Calculated properties

When a helium interstitial in anatase-type ZrO₂ is calculated with DFT-r2SCAN, the He binding energy (one added atom) is -0.77 eV, the change in cell volume induced by one extra helium atom is 1.3 Å^3 and the He-induced change in net cell magnetic moment (one atom added) is 0.00 μB.